According to PBE, the (001) surface of BiS2 (C2/m) (22.0 Å film) has an electron affinity (EA) of 3.87 eV.
At the rev-vdW-DF2 level, a N atom occupying a S lattice site (NS) in α-GeS (1 of 16 replaced) shows a substitutional energy of 2.07 eV.